Calculated properties

We ran LDA + Kubo-Greenwood on PBEsol geometries on randomly distributed C interstitials in Cu [Fm-3m] (12.0 defects per 100 lattice sites, static lattice, directionally averaged) (remark: not checked against measurements) and found that its residual resistivity ρ$_0$ is 96.1 uOhm cm and its residual resistivity per unit defect concentration is 8.0 μΩ cm per % of sites.
We ran PBEsol + Kubo-Greenwood on randomly placed P atoms on Ir sites in Ir [Fm-3m] (12.0 per 100 lattice sites, atoms at rest, averaged over directions) (remark: not checked against measurements; spin-orbit coupling, which is left out, would probably raise it; many defects may have changed form on relaxing; not fully relaxed) and found that its residual resistivity ρ$_0$ is 65.0 uOhm cm and its residual resistivity per unit defect concentration is 5.4 μΩ cm per % of sites.
When random substitution of tantalum by aluminum in TaN [P-6m2] (Ta-site fraction 6%, overall site fraction 2.9/100, no phonons, direction-averaged) is calculated with r2SCAN + Kubo-Greenwood on PBEsol geometries (remark: not checked against measurements; over 15% unsure, as the sampled cells differ; unreliable and perhaps mostly an artifact, as the method gives even the perfect crystal a sizable resistivity; the host has few or slow carriers, so it may be off severalfold), the residual resistivity ρ$_0$ is 442 uOhm cm and the residual resistivity per unit defect concentration is 150 μΩ cm per % of sites.
When randomly distributed Si vacancies in CoSi$_2$ [Fm-3m] (Si-site fraction 18%, overall site fraction 12.1/100, no phonons, direction-averaged) is calculated with r2SCAN + Kubo-Greenwood on PBEsol geometries (remark: not checked against measurements; the lattice partly rebuilt itself on relaxing; a cell changed shape, which a film might not allow; not fully relaxed), the residual resistivity ρ$_0$ is 291 uOhm cm and the residual resistivity per unit defect concentration is 24 μΩ cm per % of sites.